With DFT-PBEsol, we obtain for Au2PdCuIn2 (space group P-4m2) an E_f of -0.09 eV per atom.